Calculations on GaAl3In2As4P2 in Cm with LDA yield a volume of 23.2 Å³ per atom. With PET-MAD-S 1.6 (machine-learned potential), we obtain for WTiC2 in R-3m a volume of 10.2 Å³ per atom.